Computed values

[r²SCAN] AlBaCu2 (space group R-3m, no. 166): magnetic moment = 0.00 Bohr magnetons per atom
[r²SCAN] 211 MAX phase vanadium aluminum carbide: magnetic moment = 0.00 Bohr magnetons per atom